Computed values

formula; case; functional; remark; result
thermal-mode ALD of NiSi, step 1 Ni(CO)4, step 2 SiH3CH3, on the NiSi(111) growth surface with both Ni and Si in the terminating layer; doses: 10 Pa for 2 s then 100 Pa for 10 s, with 5 s purges; a mean-field microkinetic model on rev-vdW-DF2 (worse than guessing on published processes); "this model missed its lab check; growth from the precursor alone may be false; the model has no sink for the precursor's carbon, so any that stays limits growth; saturation is unsure, as dense layers rebuild the surface; no growth of NiSi, with solid C favoured; that may be false, as this functional puts deposition too far uphill"; "net Ni GPC at 100 °C 0.00 atoms/nm²; net Si GPC at 100 °C 0.00 atoms/nm²; net Ni GPC at 400 °C 0.00 atoms/nm²; net Si GPC at 400 °C 0.00 atoms/nm²"
thermal NiSi2 ALD on Si-terminated NiSi2(111) with the β-diketonate precursor Ni(acac)2 followed in turn by the co-reactants SiCl4 and H2; doses: 10 Pa for 2 s then 100 Pa for 10 s then 100 Pa for 10 s, with 5 s purges, acac: acetylacetonate; a mean-field microkinetic model on rev-vdW-DF2 (worse than guessing on published processes); "this model missed its lab check; the model has no sink for the precursor's carbon, so any that stays limits growth; some by-products' volatility is assumed; saturation is unsure, as dense layers rebuild the surface; no growth of NiSi2, with solid SiO2 favoured; that may be false, as this functional puts deposition too far uphill"; "net Ni GPC at 200 °C 0.00 atoms/nm²; net Si GPC at 200 °C 0.00 atoms/nm²; net Ni GPC at 400 °C 0.0086 atoms/nm²; net Si GPC at 400 °C 0.0084 atoms/nm²"